First-principles data

Compound & Case & Functional & Remark & Result \\
\hline
amorphous Si3N4 surface with 4.3 NH2 nm⁻² and 4.3 NH nm⁻² & reaction N-H* + Ru(EtCp)2 → N-Ru(EtCp)* + EtCpH (Ru(EtCp)2 = bis(ethylcyclopentadienyl)ruthenium) at a full inhibitor layer of HCOOH (bound by HCOOH + NH2* → CHO2* + NH3; 4.3 per nm²), 1.16 nm² periodic slab model & optB88-vdW//r2SCAN+rVV10 & not checked against measurements; its edge-sharing tetrahedra may be unusually reactive; one patch of a glass that a learned potential made; the slab has a lower form & E_TS − E(separated reactants) 1.42 eV; activation barrier from the adsorbed state 2.73 eV; transition-state energy difference between the inhibited and uninhibited surfaces (inhibited − uninhibited, each at its best site) 0.12 eV; energy of the adsorbed products relative to the separated reactants 0.41 eV; reaction energy between isolated reactants and isolated products 1.87 eV \\
glassy Zn2SiO4 & reaction Zn-O + H2O → Zn-OH + H-O of one molecule with one Zn-O bond, site-averaged over 3 representative bonds & rev-vdW-DF2 on r2SCAN+rVV10 geometries & barely checked against measurements; a learned potential made the glass; probably about 0.2 eV too low, to judge by coupled cluster on molecules; the search is unsure in glasses with a metal; many such bonds gave no path; at some sites the attacked bond doesn't fully break; a higher saddle may lie on the way; at some sites a higher saddle may lie on the way; at some sites it includes a lasting rearrangement of the glass & transition state energy E_TS (referenced to the free gas and pristine glass) 1.20 eV \\
bare Ru(0001) & reaction AlMe3 → AlMe2* + Me* (AlMe3 = trimethylaluminium) at a full inhibitor layer of butanethiol (bound by BuSH → C4H9S* + ½ H2; 5.7 per nm²), less one molecule per cell,, 1.57 nm² cell & optB88-vdW//r2SCAN+rVV10 & not checked against measurements; the top may be a constrained point on the way into the layer & E_TS − E(separated reactants) -0.49 eV \\
OH-terminated amorphous SiO2 (4.1 OH nm⁻²) & reaction Ru(tmm)(CO)3 → Ru(tmm)(CO)2* + CO (Ru(tmm)(CO)3 = tricarbonyl(trimethylenemethane)ruthenium) at a full inhibitor layer of (3-aminopropyl)triethoxysilane (bound by APTES + H* → SiC7H18NO2* + C2H6O; 1.4 per nm²), less one molecule per cell,, 1.45 nm² periodic slab model & rev-vdW-DF2//r2SCAN+rVV10 & not checked against measurements; one patch of a glass that a learned potential made; the slab has a lower form & E_TS − E(separated reactants) 1.07 eV; activation barrier from the adsorbed state 1.77 eV; transition-state energy difference between the inhibited and uninhibited surfaces (inhibited − uninhibited, each at its best site) -0.02 eV; energy of the adsorbed products relative to the separated reactants 0.83 eV; reaction energy between isolated reactants and isolated products 1.17 eV \\